alpha-Al2O3 (R-3c), In on Al's site, charge +1, spin 1/2, about C1 symmetry, nucleus: Al with 6 O at 1.82 to 2.00 Å, 1.86 Å from the atom with the most spin | PBEsol on HSE06 geometries (remark: the isotropic part lacks core polarization) | a_iso(²⁷Al): -15.6 MHz | axial part b of the aluminum-27 hyperfine interaction (A∥ = A_iso + 2b): 0.43 MHz